Crystal & Space group & System & Functional & Result \\
\hline
WMoTe$_{4}$ (tungsten molybdenum telluride) & - & sheet & PBEsol & lattice constant a 3.424 Å; lattice constant b 6.262 Å; mean distance to the nearest neighbour 2.724 Å; height between the outermost atoms 4.138 Å; shortest distance from W to its first shell of neighbours 2.687 Å; longest distance from W to its first shell of neighbours 2.833 Å \\
Gd$_{2}$Pd$_{3}$Si$_{5}$ (gadolinium palladium silicide) & Ibam, #72 & - & PBE+U & lattice constant a 9.983 Å; lattice constant b 11.68 Å; lattice constant c 5.948 Å \\
Pb$_{2}$HgSe$_{3}$ (lead mercury selenide) & P-3m1, #164 & pressure: 6 GPa & PBE & lattice constant a 4.195 Å; lattice constant c 10.01 Å; density 9.275 g/cm³; mean distance to the nearest neighbour 2.918 Å; shortest distance from Se to its first shell of neighbours 2.849 Å; longest distance from Se to its first shell of neighbours 2.991 Å \\
InAlSb$_{2}$ (indium aluminum antimonide) & Amm2, #38 & - & r2SCAN & lattice constant a 5.511 Å; lattice constant b 5.707 Å; lattice constant c 6.903 Å; density 5.894 g/cm³; mean distance to the nearest neighbour 2.859 Å; shortest distance from In to its first shell of neighbours 2.875 Å \\
Mg-La compound Mg$_{7}$La & P4/mmm, #123 & - & PBEsol & lattice constant a 4.969 Å; lattice constant c 7.967 Å; density 2.608 g/cm³; mean distance to the nearest neighbour 3.139 Å; shortest distance from La to its first shell of neighbours 3.282 Å; longest distance from La to its first shell of neighbours 3.514 Å \\
LaYTe$_{6}$ (lanthanum yttrium telluride) & Amm2, #38 & (001)-plane biaxial strain: +1.6% & PBE+D3(BJ) & lattice constant a 4.388 Å; lattice constant b 4.386 Å; lattice constant c 25.38 Å; density 6.754 g/cm³; mean distance to the nearest neighbour 3.152 Å; shortest distance from La to its first shell of neighbours 3.251 Å \\
Cu-Ni-Sn compound Cu$_{2}$NiSn & Pm, #6 & - & PBEsol & lattice constant a 4.674 Å; lattice constant b 4.271 Å; lattice constant c 5.324 Å; density 9.515 g/cm³; mean distance to the nearest neighbour 2.578 Å; β of the conventional cell 90.52 ° \\
Hf2Zr2C3N & R-3m & -1.2% biaxial strain in the (0001) plane & PBEsol & lattice constant a 3.226 Å; lattice constant c 32.16 Å; density 10.13 g/cm³; mean distance to the nearest neighbour 2.266 Å; shortest distance from C to its first shell of neighbours 2.234 Å; longest distance from C to its first shell of neighbours 2.347 Å \\
As$_{2}$GaIn$_{3}$P$_{2}$ & Cm, #8 & uniaxial strain ∥ [010]: +1% & r2SCAN & lattice constant a 13.79 Å; lattice constant b 4.207 Å; lattice constant c 7.206 Å; density 5.051 g/cm³; mean distance to the nearest neighbour 2.488 Å; shortest distance from In to its first shell of neighbours 2.550 Å \\
ScInAl$_{2}$O$_{6}$ (scandium indium aluminum oxide) & R3, #146 & - & PBEsol & lattice constant a 5.102 Å; lattice constant c 13.23 Å; density 5.173 g/cm³; mean distance to the nearest neighbour 1.923 Å \\
BiI$_{6}$Sb & - & sheet & PBE & lattice constant a 7.746 Å; mean distance to the nearest neighbour 3.068 Å; height between the outermost atoms 3.611 Å; shortest distance from I to its first shell of neighbours 3.061 Å; longest distance from I to its first shell of neighbours 3.118 Å \\
WVO$_{4}$ (tungsten vanadium oxide) & Pmma, #51 & uniaxial strain ∥ [100]: -1% & PBE & lattice constant a 5.750 Å; lattice constant b 3.939 Å; lattice constant c 9.230 Å; density 4.746 g/cm³; mean distance to the nearest neighbour 1.870 Å; shortest distance from W to its first shell of neighbours 1.882 Å \\